Simulation summary

## tetragonal SrAg6Ge2 (No. 123)
r²SCAN results
real part of the dielectric function at 633 nm: -7.1
absorptive part ε2 of the complex permittivity for 633 nm light: 15

## orthorhombic Cu7S4 (No. 62)
r²SCAN results
real part of the dielectric function at 633 nm: 9.7
absorptive part ε2 of the complex permittivity for 633 nm light: 1.8

## monoclinic Y6Sn2BiSe3 (No. 12)
r²SCAN+rVV10 results
real part of the dielectric function at 633 nm: 6.9
absorptive part ε2 of the complex permittivity for 633 nm light: 11

## monoclinic Pd6Ag2Sn (No. 12)
r²SCAN results
real part of the dielectric function at 633 nm: -8.4
absorptive part ε2 of the complex permittivity for 633 nm light: 18

## tetragonal ZrPt9Sb2 (No. 123)
r²SCAN results
real part of the dielectric function at 633 nm: 14
absorptive part ε2 of the complex permittivity for 633 nm light: 30

## PdAu4In (C2/m)
r²SCAN results
real part of the dielectric function at 633 nm: -9.9
absorptive part ε2 of the complex permittivity for 633 nm light: 12

## Ca2Ag4Zn3Al (P-4m2)
r²SCAN results
real part of the dielectric function at 633 nm: -19
absorptive part ε2 of the complex permittivity for 633 nm light: 8.5

## orthorhombic InSn4Se5 (No. 71)
r²SCAN+rVV10 results
real part of the dielectric function at 633 nm: 15
absorptive part ε2 of the complex permittivity for 633 nm light: 29

## orthorhombic Y2Co2In (No. 71)
r²SCAN results
real part of the dielectric function at 633 nm: -1.8
absorptive part ε2 of the complex permittivity for 633 nm light: 18

## tetragonal YbCoIn5 (No. 123)
r²SCAN results
real part of the dielectric function at 633 nm: -8.3
absorptive part ε2 of the complex permittivity for 633 nm light: 36

## Mg8Au2In (Imm2)
r²SCAN results
real part of the dielectric function at 633 nm: -27
absorptive part ε2 of the complex permittivity for 633 nm light: 23

## orthorhombic YThOsGa (No. 38)
r²SCAN results
real part of the dielectric function at 633 nm: -0.58
absorptive part ε2 of the complex permittivity for 633 nm light: 21

## tetragonal EuMnNH2 (No. 123)
r²SCAN results
real part of the dielectric function at 633 nm: 4.7
absorptive part ε2 of the complex permittivity for 633 nm light: 7.7

## monoclinic CaRh2Bi2 (No. 11)
r²SCAN results
real part of the dielectric function at 633 nm: -5.2
absorptive part ε2 of the complex permittivity for 633 nm light: 14

## Hf3S4 (Cmmm)
r²SCAN results
real part of the dielectric function at 633 nm: -9.1
absorptive part ε2 of the complex permittivity for 633 nm light: 6.6

## DyAsSe (Pnma)
r²SCAN results
real part of the dielectric function at 633 nm: 4.4
absorptive part ε2 of the complex permittivity for 633 nm light: 17

## tetragonal La2Pt4BiSb3 (No. 115)
r²SCAN results
real part of the dielectric function at 633 nm: 0.90
absorptive part ε2 of the complex permittivity for 633 nm light: 18

## orthorhombic Y3BC3 (No. 63)
r²SCAN results
real part of the dielectric function at 633 nm: 5.6
absorptive part ε2 of the complex permittivity for 633 nm light: 8.3

## trigonal Y2Ni12P7 (No. 147)
r²SCAN results
real part of the dielectric function at 633 nm: -1.0
absorptive part ε2 of the complex permittivity for 633 nm light: 15

## orthorhombic dinickel phosphide (No. 62)
r²SCAN results
real part of the dielectric function at 633 nm: -0.57
absorptive part ε2 of the complex permittivity for 633 nm light: 17

## trigonal LiBaPt2Sn2 (No. 164)
r²SCAN results
real part of the dielectric function at 633 nm: -1.4
absorptive part ε2 of the complex permittivity for 633 nm light: 12

## tetragonal Hf9InAl2 (No. 123)
r²SCAN results
real part of the dielectric function at 633 nm: -0.83
absorptive part ε2 of the complex permittivity for 633 nm light: 30

## rhombohedral Sb(SeO3)2 (No. 146)
r²SCAN+rVV10 results
real part of the dielectric function at 633 nm: 4.8
absorptive part ε2 of the complex permittivity for 633 nm light: 0.05

## Ca3Au3Zn8 (Immm)
r²SCAN results
real part of the dielectric function at 633 nm: -13
absorptive part ε2 of the complex permittivity for 633 nm light: 16